Computed values

Formula & Symmetry & System & Method & Result & experimental value \\
\hline
Pb2CaB2Se6 & C2/m & - & N12 & m_e* 0.30 m_0 & - \\
SnPtS3Se & Pm & - & GW (G0W0 from HSE06) & computed band gap 1.94 eV & - \\
rhombohedral AgBiIn & R3m & - & LDA & DOS within ~0.2 eV of E_F 0.389 states/eV per atom & - \\
orthorhombic AuMgRbTe2 & Cmme & - & vdW-DF3-opt2 & formation energy per atom -0.72 eV per atom & - \\
tetragonal Al3CuP2S2 & P-4m2 & - & HSE06 & single-crystal elastic constant C33 116.6 GPa; single-crystal elastic constant C44 53.27 GPa; Poisson's ratio from the Hill-averaged bulk and shear moduli 0.287; polycrystalline P-wave velocity 7.020 km/s; polycrystalline transverse sound velocity 3.834 km/s; θ_D from the mean sound velocity 472.2 K & - \\
rhombohedral Bi2KO6Ru & R3 & -3.6% biaxial strain in the (0001) plane, other dimensions held & LDA & DOS within ~0.2 eV of E_F 0.488 states/eV per atom; maximum local spin moment 0.000 Bohr magnetons & - \\
monoclinic magnesium metaphosphate & C2/m & - & r²SCAN & m_e* 0.47 m_0 & - \\
SnI2 & Pnma & - & HSE12s & computed band gap 2.59 eV & SnI2 (C2/m): band gap 2.4 eV \\